| compound | symmetry | case | functional | remark | highest optical phonon frequency at Γ [cm^-1] |
|---|---|---|---|---|---|
| Zr8Co2NiPt | P422, tetragonal | - | PBEsol | without LO-TO splitting | 212 |
| NiAs-type ScTe | P63/mmc | +1.5% uniaxial strain along [11-20] | PET-MAD-S 1.6 (machine-learned potential) | without LO-TO splitting | 213 |
| hcp Ru | - | - | PET-OMAD-S (machine-learned potential) | without LO-TO splitting | 254 |
| Ca2VAsO7 | Cm | +1% uniaxial strain along [100], other dimensions held | r²SCAN | without LO-TO splitting | 928 |